DFT results

compound; space group; functional; result
CSi2O6; C2; r2SCAN; V/N 10.3 Å³ per atom
ordered In0.5Al0.5P0.75As0.25; Pm; MACE-MPA-0 (machine-learned potential); ΔHf -0.37 eV per atom